| Crystal | System | Functional | Remark | Initial-state O 1s binding-energy shift (relative to its element's mean in the defect-free film) [eV] | Initial-state O 1s binding-energy shift (relative to the same atom without the defect) [eV] |
|---|---|---|---|---|---|
| amorphous In-Ga-Zn oxide (In:Ga:Zn = 2:1:2) | O atom (bonded to 2 In and 1 Ga; 2.63 Å from the defect) at interstitial H (charge +1; as a hydroxyl; nearest metals Zn at 2.5 Å, Ga at 2.5 Å, Zn at 2.5 Å, In at 2.7 Å and In at 2.7 Å) | r²SCAN | not checked against measurements; a learned potential made the glass; includes a lasting rearrangement of the glass; without the cell's charged background, about 0.2 eV higher per unit of positive charge; with the core hole its sign may differ | -0.34 | -0.17 |